{"compound": "orthorhombic K2PdSe2", "space_group": "Cmc21", "method": "SCAN+rVV10", "remark": "doubtful: it includes the strain energy of another functional's geometry", "formation energy [eV per atom]": -1.02}
{"compound": "hexagonal YTaN2", "space_group": "P63/mmc", "method": "r2SCAN+SOC", "remark": "doubtful: it includes the strain energy of another functional's geometry", "formation energy [eV per atom]": -1.64}